Compound; Case; Method; Remark; Zinc 2p core-level binding energy minus its mean value in the film without defects [eV]
non-crystalline In–Ga–Zn oxide with [In]:[Ga]:[Zn] = 1:1:4; "Zn atom (with a share of the trapped electrons; neighbours O at 1.95, 2.00 and 2.09 Å; nearest metal Zn at 2.59 Å; 4.69 Å from the defect) at interstitial H (charge -1; as a hydroxyl; nearest metals Zn at 2.3 Å, Zn at 2.5 Å, Zn at 2.5 Å, Zn at 2.6 Å and Ga at 2.9 Å)"; HSE06 ΔSCF on r2SCAN geometries; "not checked against measurements; a learned potential made the glass; it may ionize in a larger cell; metals trap two of the electrons, and in HSE06 such forms are almost never as stable as charge +1; includes a lasting rearrangement of the glass; without the cell's charged background, about 0.2 eV higher per unit of positive charge"; -0.34